Simulation summary

Task: estimate the r²SCAN+rVV10 result for Sr-substituted polar orthorhombic Hf0.5Zr0.5O2 with Sr on 3.12% of cation sites and 1.56% of the O sites vacant to compensate it ((111) film at 0% biaxial strain, one quasi-random Zr16Hf15SrO63 cell, uniform polarization reversal with the polar and spacer layers swapping roles).
Answer: cell volume per cation at the saddle point 33.82 Å³ and theoretical bandgap (at the transition state) 4.30 eV

Task: estimate the HSE06 on r²SCAN geometries result for an O atom (bonded to 2 Ga and 1 Zn; to 2 Ga and 2 Zn without the defect; 3.00 Å from the defect) at interstitial H (charge +1; as a hydroxyl; nearest metals Ga at 2.4 Å, Zn at 2.6 Å, Zn at 2.9 Å, Ga at 3.2 Å and Zn at 3.2 Å) in a-GaZnO (Ga:Zn = 1:1) (remark: such values missed their lab check; a learned potential made the glass; includes a lasting rearrangement of the glass).
Answer: ¹⁷O C_Q 5.38 MHz

Q: What does scalar-relativistic r²SCAN give for an isolated pair of neutral Hf and Tl atoms (lowest electronic state found, relative to the separate atoms) (remark: not checked against measurements)?
A: The E_int at R = 1 Å is 325.6 eV and the E_int at R = 1.1 Å is 207.0 eV.

Q: What does r²SCAN+rVV10 give for a 6-atom Sb cluster on Si(100)-(2×1), with one H on each dimer atom (unreacted with the surface) (remark: this method missed its lab check; rests on an intact structure that is metastable against reacting with the surface; the flat form isn't level)?
A: The energy of the non-flat (heaped or upright) geometry referenced to the flat-lying geometry is -2.19 eV.

Task: estimate the RPBE on r²SCAN geometries result for interstitial Pt in amorphous TaB2 (relaxed from the largest voids, mean over sites) (remark: the same calculation in r2SCAN missed its lab check; a learned potential made the glass; some hops end in hardly any well; single hops understate the barrier to diffusion).
Answer: min E_m (single hop) 1.91 eV and solution energy at the saddle point of the lowest-barrier hop, relative to bulk Pt 2.36 eV

Q: What does rev-vdW-DF2 give for N2 adsorbed on Mo(110) precovered with 1.7 C6H6 per nm² (1.75 nm² cell)?
A: The d_min(N–Mo), adsorbate N to surface Mo is 2.07 Å and the nitrogen–nitrogen bond length in the adsorbate is 1.33 Å.

Task: estimate the r2SCAN result for interstitial O in MgO [Fm-3m] (charge 0, D3d symmetry, local vibrational mode: the only one, mainly a stretch of O-O) (remark: its lab check passed, but had no case like this).
Answer: harmonic wavenumber ν̃ 1107 1/cm, ¹⁸O-labelled mode wavenumber in the harmonic approximation (label replacing the ¹⁶O of the defect) 1076 1/cm and harmonic vibrational frequency with one ¹⁶O atom 1.42 Å from the defect's O replaced by ¹⁸O 1076 1/cm

Task: estimate the r2SCAN result for an In atom (neighbours O at 2.06, 2.08, 2.10 and 2.10 Å; nearest metal Ga at 3.19 Å; 3.4 Å from the defect) at interstitial H (charge +1; as a hydroxyl; nearest metals Ga at 2.4 Å, Zn at 2.6 Å, Ga at 2.7 Å, Ga at 3.3 Å and In at 3.4 Å) in a-In–Ga–Zn–O with cation ratio In:Ga:Zn = 1:2:1 (remark: not checked against measurements; a learned potential made the glass; without the cell's charged background, about 0.2 eV higher per unit of positive charge; with the core hole its sign may differ).
Answer: In 1s BE shift (initial state only) vs. mean In BE of the defect-free film 0.96 eV and initial-state indium 1s core-electron binding energy minus that of the same atom without the defect 0.31 eV

Task: estimate the PBEsol (partly with r²SCAN force constants) + T-matrix result for a fluorine-on-arsenic substitution in zinc-blende gallium arsenide (charge +2, F relaxed off the site) (remark: not checked against measurements; the defect's scattering is probably a little low; a charged defect's resonance can depend on the cell's size).
Answer: f_res,min from the phonon scattering phase shifts, sharp or broad resonance 3.1 THz

Task: estimate the r²SCAN+rVV10 on r²SCAN geometries result for the recoil ejection of H2O from the surface of hydroxylated monoclinic ZrO2(-111), with 2.3 terminal OH, 2.3 bridging OH and 2.3 H2O per nm² (kick along the outward normal to the group H2O as a whole, which has 1 O-Zr bond to the surface and whose O lies 0.23 Å below the highest atom, 1.33 nm² cell at 0 K) (remark: not checked against measurements).
Answer: ΔE for removal of neutral H2O to infinity (all atoms frozen) 1.71 eV

Q: What does harmonic transition-state theory on optB88-vdW//rev-vdW-DF2 give for the reaction CHCOH* → CCOH* + H* on Al/Ru-terminated RuAl(110) (remark: the same calculation in rev-vdW-DF2 missed its lab check on barriers)?
A: The 200 °C forward rate constant, log10(k/s⁻¹) is 4.6, the 300 °C forward rate constant, log10(k/s⁻¹) is 6.2, the 400 °C forward rate constant, log10(k/s⁻¹) is 7.4, the log10 of the reverse rate constant in s⁻¹ at 300 °C, per site at unit coverages is 7.2 and the log10 of the reaction probability per incident gas molecule at 300 °C is 0.0.

Q: What does r²SCAN+rVV10 give for a freestanding (112)-oriented tetragonal HfO2 (P42/nmc) thin film with a thickness of 8 cation layers (indexed on a 3.6 × 3.6 × 5.2 Å cell, with 3 × (O replaced by 2 F) on each face per 36 Å² cell) (remark: not checked against measurements; it may have no barrier to the lower form; only metastable)?
A: The cation Bader charge averaged over cation layer 7 (layer 1 at the face with the higher vacuum level) is 2.68 e and the cation Bader charge averaged over cation layer 8 (layer 1 at the face with the higher vacuum level) is 2.73 e.

Q: What does ωB97M-V//ωB97X-D3(BJ) give for the gas-phase protolysis HfCl2F2 + HF → HfClF3 + HCl (remark: this method missed its lab check on transition metals' reaction enthalpies)?
A: The molar reaction enthalpy Δ_rH at T = 298 K is -24.3 kJ/mol, the reaction Gibbs free energy (T = 100 °C, p = 1 bar) is -24.3 kJ/mol, the reaction Gibbs free energy (T = 200 °C, p = 1 bar) is -24.4 kJ/mol, the reaction Gibbs free energy (T = 300 °C, p = 1 bar) is -24.6 kJ/mol and the reaction Gibbs free energy (T = 400 °C, p = 1 bar) is -24.7 kJ/mol.

Q: What does r²SCAN+rVV10//rev-vdW-DF2 give for SiHI2 adsorbed on Cl-precovered (9.2 nm⁻²) Si-terminated TaSi2(10-12) (1.53 nm² cell) (remark: the same calculation in rev-vdW-DF2 missed its lab check on clean surfaces; the surface itself rearranges; the layer rearranges into a higher form than its reference, and a lower one may exist; the layer has a lower arrangement that the search missed; may include a further rebuilding of the surface; the layer is metastable)?
A: The E_f [HI(g)/SiH4(g)/H2(g) reference] is -0.83 eV.

Q: What does PBEsol ΔSCF on r²SCAN+rVV10 geometries give for a C atom (bonded to O and 2 Co, and to N of the surface) of intact adsorbed dicobalt hexacarbonyl tert-butylacetylene on bare (0001)-oriented β-Si3N4 surface (coverage 0.67 per nm²) (remark: not checked against measurements; the surface is metastable, as it has a lower form; partly dissociated, with a bond stretched by over 18%; at best metastable, as a reacted form is lower; a bond of the surface opens; less sure, as electrons probably drifted into a level that the hole pulls down)?
A: The core-level C 1s binding-energy shift (relative to C bonded to O and Co in gaseous CCTBA, a mean over 6 such atoms) is -1.16 eV.

Q: What does B2GP-PLYP-D3(BJ)//ωB97X-D3(BJ) give for the gas-phase dissociative electron attachment e⁻ + Ni(OH)(hfac) → Ni(hfac) + OH⁻ (hfac: hexafluoroacetylacetonato) (remark: not checked against measurements)?
A: The E_th (thermochemical, 0 K) is 1.14 eV.

Task: estimate the harmonic transition-state theory on rev-vdW-DF2 result for the reaction Hf(N(CH3)2)(NH3)(Cp)* → Hf(N(CH3)2)(NH2)(Cp)* + H* on Hf/N-terminated HfN(100) (remark: this method missed its lab check on barriers; the barrier may be too low, as DFT didn't follow the whole path).
Answer: 200 °C forward rate constant, log10(k/s⁻¹) 9.0, 300 °C forward rate constant, log10(k/s⁻¹) 9.7, 400 °C forward rate constant, log10(k/s⁻¹) 10.3 and log10 of the reverse rate constant in s⁻¹ at 300 °C, per site at unit coverages -7.3

Q: What does r2SCAN give for amorphous indium gallium oxide (1:5 In:Ga) with one O replaced by F (charge +1, as a fluoride ion, with F bonded to Ga at 1.82 Å, In at 2.25 Å) (remark: a learned potential made the glass)?
A: The highest harmonic vibrational frequency of the defect atoms (host fixed) is 514 1/cm and the Bader effective charge of that F is -0.77 e.

Task: estimate the LDA result for Al,W co-doped antipolar orthorhombic Pbca ZrO2 with 6.25% Al and 3.12% W on the cation sites (stress-free, one quasi-random Zr29Al2WO64 cell) (remark: not checked against measurements).
Answer: energy relative to the polar orthorhombic Pca2_1 phase 0.1 meV per formula unit

Q: What does PBE0-D3(BJ)/SMD//B3LYP-D4 with no outer waters give for the aqueous conversion of [Ni(NH3)4(H2O)2]³⁺ (octahedral, doublet) to [Ni(NH3)4(H2O)2]³⁺ (octahedral, quartet) (remark: not checked against measurements)?
A: The standard ΔG at 25 °C is 111.8 kJ/mol.

Q: What does r²SCAN+rVV10 give for Al_4 on clean C54 TiSi2(001) (unreacted with the surface) (remark: this method missed its lab check; the thin slab distorts; the surface is metastable, as it has a lower form)?
A: The energy of the non-flat (heaped or upright) geometry referenced to the flat-lying geometry is 1.35 eV.

Q: What does HISS give for interstitial O near the interface of amorphous HfO2 on amorphous InGa3Zn2O8 (0.2 Å into the amorphous InGa3Zn2O8 from interface 1, bonded to 1 Hf + 1 O + 1 Zn at charge 0, bonded to 1 Hf + 1 In + 1 Zn at charge -2) (remark: one site in one model; includes a wider rearrangement of the stack; the defect moves or rebonds away from this site; not converged with the cell's size; its depth differs with its charge; the same calculation in HSE06 missed its lab check)?
A: The 0/-2 trap level above the valence band edge of amorphous InGa3Zn2O8 is 2.50 eV.

Task: estimate the RPBE at r²SCAN's lattice result for the magnesium–hydrogen complex (Mg_{Sc}–H_{i}) in bixbyite scandium oxide (charge 0, C1 symmetry, local vibrational mode: the 2nd highest of 3, a bend or wag of H across its bond to O).
Answer: harmonic wavenumber ν̃ 1184 1/cm

Task: estimate the r²SCAN+rVV10 result for a free-standing (111) slab of nonpolar orthorhombic (Pbcn) Hf0.5Zr0.5O2 with 5 cation layers (indexed on a 4.9 × 5.7 × 5.2 Å cell, Hf and Zr in alternate planes, in-plane lattice relaxed, with areas as cut, bare) (remark: not checked against measurements; the film left that phase as it relaxed, and what it became depends on the search).
Answer: smaller principal in-plane strain with respect to bulk, tensile positive -15.06 %, greater of the two in-plane principal strains relative to bulk, with tension taken as positive -5.45 % and ΔE_relax for the in-plane lattice, positive when relaxing lowers the energy 205.8 meV per cation